crystal; system; method; remark; lowest-energy charge state with the Fermi level at the GaN valence band edge [e]; favored charge state under n-type-limit conditions, EF = EC of GaN [e]
Ga dangling bond (backed by three N) with added H near the interface of SiO2 on GaN(1-100); 0.6 angstroms inside the GaN from interface 1; HSE06 hybrid DFT; "one site in one model; shallow levels aren't counted; a lower structure may be missing; the passivant doesn't stay bonded at the defect; the defect moves or rebonds away from this site"; 2; 0.00
O vacancy close to the GaN(0001)/Al₂O₃ interface; interface 2 between GaN (N face, (000-1)) and amorphous Al₂O₃, 3.2 Å into the Al₂O₃, 3 Al nearest neighbours; TASK; "one site in one model; shallow levels aren't counted; includes a wider rearrangement of the stack; a lower structure may be missing"; 2; 0.00